First-principles data

Q: What does HSE06 at r2SCAN's lattice give for interstitial H next to interstitial N in monoclinic HfO2 (space group P21/c) (charge +2, C1 symmetry, local vibrational mode: the 2nd highest of 4, a bend or wag of H across its bond to N) (remark: the structure may be metastable in r2SCAN)?
A: The harmonic wavenumber is 1423 cm-1.

Q: What does RPBE at r2SCAN's lattice give for Sc on Al's site next to interstitial H in wurtzite AlN (space group P63mc) (charge -1, Cs symmetry, local vibrational mode: the 2nd highest of 3)?
A: The harmonic wavenumber is 1509 cm-1.

Q: What does PBEsol give for the band of the bend of GeH bonded to Ge and two Si (2 modes per cell) at the reacting site before the step Cl* + H* → HCl(g) (at the two atoms of one dimer (Ge-Cl and Ge-H)) on (2×1)-reconstructed Si(001) with all other surface sites left bare (supercell cross-section 2.4 nm²)?
A: The harmonic wavenumber (intensity-weighted mean) is 539 cm-1.

Task: estimate the r²SCAN result for O at a substitutional site in alpha-Ge (at the measured lattice, charge 0, C2v symmetry, local vibrational mode: the highest of 2, an asymmetric Ge-O-Ge stretch) (remark: a nearby empty level may soften the modes too much).
Answer: harmonic wavenumber 628 cm-1, harmonic wavenumber (64-site cell, one k-point) 606 cm-1 and harmonic wavenumber (¹⁸O in place of ¹⁶O at the defect's O) 596 cm-1

Q: What does HSE06 at r2SCAN's lattice give for C on N's site next to interstitial H in β-Si3N4 (space group P63/m) (charge 0, Cs symmetry, local vibrational mode: the highest of 2, mainly a stretch of C-H)?
A: The harmonic wavenumber is 2965 cm-1.

Q: What does rev-vdW-DF2 give for the band of the antisymmetric deformation of CH3 bonded to N (8 modes per cell) at the reacting site before the step O-Hf(C5H5)(NMe2)2* → O-HfH(C5H5)(NMe2)* + MeN=CH2 (earlier: HfCp(NMe2)3 binds at O-H and loses NMe2 as HNMe2) on alpha-cristobalite SiO$_2$ (101) surface carrying 4.9 × 10¹⁴ single silanols/cm² (supercell cross-section 1.6 nm²) (remark: such values missed their lab check in r2SCAN+rVV10)?
A: The harmonic wavenumber (intensity-weighted mean) is 1438 cm-1.

Task: estimate the PBEsol at r2SCAN's lattice result for the Sc-Si pair (Sc$_\text{Si}$–Si$_\text{C}$) in 4H-SiC (4H polytype, charge 0, C3v symmetry, local vibrational mode: the only one, 2-fold degenerate, in a phonon gap) (remark: its lab check passed, but had no case like this).
Answer: harmonic wavenumber 624 cm-1

Q: What does HSE06 at r2SCAN's lattice give for F on O's site next to interstitial H in HfSiO4 (space group I41/amd) (charge 0, C1 symmetry, local vibrational mode: the highest of 4, mainly a stretch of Si-H)?
A: The harmonic wavenumber (96-site cell, one k-point) is 2382 cm-1.

Q: What does rev-vdW-DF2 give for the band of the Zn-F stretch of F bonded to two Zn (mixed with the antisymmetric Zn-F stretch of F bonded to two Zn; antisymmetric Zn-F stretch of F bonded to three Zn; one mode per cell) on fluorinated wurtzite ZnO(10-10), with 11.9 F per nm² (1.3 nm² cell) (remark: such values missed their lab check in r2SCAN+rVV10)?
A: The harmonic wavenumber is 381 cm-1.

Task: estimate the HSE06 at r2SCAN's lattice result for the H-H pair (H$_\text{i}$–H$_\text{i}$) in Cu$_2$O (space group Pn-3m) (charge 0, C1 symmetry, local vibrational mode: the 2nd highest of 6 found about its light atoms, mainly a stretch of Cu-H) (remark: the structure may be metastable in r2SCAN; the defect has a further local mode, which wasn't calculated; rough, as the stretch pulls hard on its neighbours).
Answer: harmonic wavenumber 1682 cm-1

Task: estimate the HSE06 at r2SCAN's lattice result for the La-H pair (La$_\text{Zr}$–H$_\text{i}$) in monoclinic ZrO$_2$ (charge -2, C1 symmetry, local vibrational mode: the highest of 3).
Answer: harmonic wavenumber (72-site cell, one k-point) 1270 cm-1

Q: What does rev-vdW-DF2 give for the band of the bend of CH bonded to three C (mixed with the motion of the slab's own bonds; 32 modes per cell) on (111)-oriented diamond with hydrogen termination (one H per topmost C) (supercell cross-section 0.9 nm²)?
A: The harmonic wavenumber (intensity-weighted mean) is 1202 cm-1.